At the r²SCAN level, Au2Ag (Cmcm) shows a cell parameter a of 4.137 angstrom, a unit-cell edge length b of 12.26 angstrom and a c of 4.125 angstrom.
At the PBEsol+SOC level, Rh8CoNi (P2/m) shows a near-Fermi-level density of states (DOS, window half-width ≈ 0.4 eV) of 1.383 states/eV per atom, a largest local magnetic moment (spin contribution) of 1.730 μB, a largest magnitude of the atomic orbital moment μL of 0.084 μB and a ΔE_mix vs. R-3m Rh4Co and R-3m Rh4Ni of 0.331 meV per atom.